Calculated properties

Task: estimate the HSE06 hybrid DFT result for In at the Zn position (In_Zn) in Zn2HfMg in Fm-3m, #225 (1 in every 16 substituted).
Answer: substitution energy E_sub 0.48 eV

Task: estimate the HSE06 hybrid DFT result for SnZnCs2Se4 in I-42m, #121.
Answer: elastic constant C44 7.68 GPa, νH 0.267, polycrystalline longitudinal elastic wave velocity vl 2.636 km/s, isotropic aggregate VS 1.487 km/s and θD^el 153.2 K

Task: estimate the HSEsol result for a (010)-oriented surface of LaSeO3F in P-1, #2 (13.4 Å thick).
Answer: theoretical min. direct gap 5.672 eV

Q: What does HSEsol give for Bi at the Sb position (Bi_Sb) in Sn2Zn2P3Sb in C2, #5 (1 in every 4 substituted)?
A: The theoretical max. energy gap near EF is 0.996 eV and the theoretical ε(lowest unoccupied) − ε(highest occupied) is 0.996 eV.

Task: estimate the r2SCAN+rVV10 result for AlRh2Ti in I4/mmm, #139.
Answer: formation energy per atom -1.07 eV atom⁻¹

Q: What does mTASK give for Mo6Nb2Ti in P-1, #2?
A: The theoretical VBM–CBM gap is 0.00 eV.

Q: What does PET-OMAD-S+D3(BJ) (machine-learned potential) give for Hg5Se3Te2 in Imm2 (remark: without LO-TO splitting)?
A: The top zone-centre optical mode is 183 cm⁻¹.

Q: What does BEEF-vdW give for Sb at the Ge position (Sb_Ge) (next to 4 Ir and 2 Pt) in PtIr3Ge4 in Pm, #6 (1 in every 16 substituted)?
A: The DOS near EF (about ±0.4 eV) is 0.311 states/eV per atom.